Simulation summary

N12 run on Al4Sc3YGe4 (Cm) finished: formation enthalpy = -0.68 eV atom⁻¹